Within HSE06, SmBi3O6 (space group R3, no. 146) (remark: 4f levels left out) is found to have a theoretical minimum vertical gap between the valence and conduction bands of 3.53 eV and a theoretical Eg (with SOC) of 2.98 eV.